{"formula": "ordered In₀.₂Ga₀.₈As₀.₄Sb₀.₆(11-20) surface", "sg": "R3m", "case": "6.4 Å film", "xc": "DFT (LDA)", "electron affinity [eV]": 4.7}
{"formula": "K₂Na₂HgAs₂(11-20) surface", "sg": "R-3m", "case": "13.3 Å film", "xc": "MS0", "electron affinity [eV]": 2.4}
{"formula": "SnGe3Se3Te", "sg": "R3m", "case": "(11-20) surface, 4.0 Å film", "xc": "HISS+SOC", "electron affinity [eV]": 3.8}
{"formula": "AuTlBr4", "sg": "C2/m", "case": "sheet, 1 layer", "xc": "DFT (LDA)", "electron affinity [eV]": 5.6}
{"formula": "KAuO₂(100) surface", "sg": "Cmcm", "case": "6.5 Å film", "xc": "DFT-PBEsol", "electron affinity [eV]": 3.1}
{"formula": "BaZrWN₄(110) surface", "sg": "P2₁/m", "case": "8.0 Å film", "xc": "optB86b-vdW", "remark": "doubtful: the cells may differ in a second way, such as a distortion that only some of them made, so their differences needn't come from the stated change", "electron affinity [eV]": 2.1}
{"formula": "Cu₂ZnBr₄(101) surface", "sg": "I-42m", "case": "5.0 Å film", "xc": "DFT-PBEsol", "electron affinity [eV]": 3.4}
{"formula": "HfTe(11-20) surface", "sg": "P-6m2", "case": "7.4 Å film", "xc": "DFT-HSE06", "electron affinity [eV]": 3.5}
{"formula": "Ba₂HfSe₄(100) surface", "sg": "I4/mmm", "case": "12.8 Å film", "xc": "r2SCAN+D3(BJ)", "electron affinity [eV]": 3.6}
{"formula": "ordered Ba₀.₂₅Sr₀.₇₅S(110) surface", "sg": "P4/mmm", "case": "6.1 Å film", "xc": "HISS", "electron affinity [eV]": 1.3}
{"formula": "ordered ZrS₁.₅Se₀.₅", "sg": "Pmn2₁", "case": "2D sheet, 2 layers", "xc": "mBEEF", "remark": "doubtful", "electron affinity [eV]": 5.5}
{"formula": "Cs₂Ge₃Te₅(010) surface", "sg": "C2/m", "case": "4.3 Å film", "xc": "DFT-HSE06", "electron affinity [eV]": 3.5}
{"formula": "MgFeF₄(001) surface", "sg": "C2/c", "case": "3.6 Å film", "xc": "DFT-PBEsol", "electron affinity [eV]": 4.7}
{"formula": "MgAg₂SiSSe₃(010) surface", "sg": "Cm", "case": "16.2 Å film", "xc": "SCAN+rVV10", "electron affinity [eV]": 4.3}
{"formula": "ordered In₀.₂₅Al₀.₇₅As₀.₇₅Sb₀.₂₅(010) surface", "sg": "Cm", "case": "4.2 Å film", "xc": "r2SCAN+D3(BJ)", "electron affinity [eV]": 3.6}
{"formula": "BaCaCdPAs(110) surface", "sg": "Cmc2₁", "case": "12.7 Å film", "xc": "BEEF-vdW", "electron affinity [eV]": 2.5}
{"formula": "Ta₂S₃(110) surface", "sg": "P2₁/m", "case": "5.7 Å film", "xc": "r2SCAN+SOC", "electron affinity [eV]": 4.4}
{"formula": "ordered Sc₀.₇₅In₀.₂₅N(100) surface", "sg": "Pmmn", "case": "8.0 Å film", "xc": "HSE12", "electron affinity [eV]": 3.5}
{"formula": "SbAsTe₃", "sg": "Pnma", "case": "2D sheet, 3 layers", "xc": "sX-LDA", "electron affinity [eV]": 4.4}
{"formula": "CaMgSb(100) surface", "sg": "I4/mmm", "case": "4.4 Å film", "xc": "HISS", "electron affinity [eV]": 3.0}
{"formula": "Ba₂HfS₂Se₂(100) surface", "sg": "I4/mmm", "case": "4.9 Å film", "xc": "DFT-PBEsol", "electron affinity [eV]": 3.0}
{"formula": "ordered In₀.₆Ga₀.₄P₀.₄Sb₀.₆(11-20) surface", "sg": "R3m", "case": "4.3 Å film", "xc": "DFT-HSE06", "electron affinity [eV]": 3.5}
{"formula": "LiSrAs(010) surface", "sg": "Pnma", "case": "11.2 Å film", "xc": "BEEF-vdW", "electron affinity [eV]": 2.4}
{"formula": "Al₂GeTe(110) surface", "sg": "I-42d", "case": "19.0 Å film", "xc": "DFT-PBEsol", "electron affinity [eV]": 4.3}
{"formula": "AgBiOSe(101) surface", "sg": "P4/nmm", "case": "3.7 Å film", "xc": "DFT-PBEsol", "electron affinity [eV]": 3.5}
{"formula": "RbHgBr₃(001) surface", "sg": "C2/m", "case": "15.3 Å film", "xc": "DFT (LDA)", "electron affinity [eV]": 3.9}
{"formula": "Pt₃TeS₂Se₃", "sg": "Cm", "case": "2D sheet, 3 layers", "xc": "rVV10", "remark": "doubtful", "electron affinity [eV]": 4.6}
{"formula": "GaPbIO6", "sg": "P312", "case": "(11-20) surface, 10.3 Å film", "xc": "r2SCAN+rVV10", "electron affinity [eV]": 5.0}
{"formula": "K₂TeBr₄I₂(001) surface", "sg": "C2/m", "case": "12.9 Å film", "xc": "vdW-DF-cx", "electron affinity [eV]": 3.9}
{"formula": "Cs₂KRhF₆(110) surface", "sg": "Fm-3m", "case": "9.6 Å film", "xc": "vdW-DF3-opt2", "electron affinity [eV]": 2.8}
{"formula": "RbCrCl₃(110) surface", "sg": "C2/c", "case": "12.0 Å film", "xc": "DFT-PBEsol", "remark": "not the ground state", "electron affinity [eV]": 2.9}
{"formula": "Ag₃MnF₇", "case": "film with its surfaces parallel to the (010) planes, about 11 Å thick (on the ordered crystal's own axes), with Na for the outermost Ag", "xc": "DFT-PBEsol", "electron affinity [eV]": 4.3}